Crystal  Space group  System  Functional  Result
InAl3O6  Cm  +1.6% biaxial strain in the (010) plane  r2SCAN  a-axis lattice constant 12.45 Å; b lattice parameter 3.013 Å; unit-cell parameter c 5.906 Å; ρ_calc 4.488 g/cm^3; mean NN distance 1.826 Å; shortest O–neighbor distance in the first coordination shell 1.751 Å
SiGe  Pmm2, no. 25  (001) in-plane biaxial strain of +2.4%, no out-of-plane cell relaxation  Tersoff (force field)  E(ε) − E(0) 14.52 meV per atom; mean in-plane normal stress in the tension-positive convention 4.328 GPa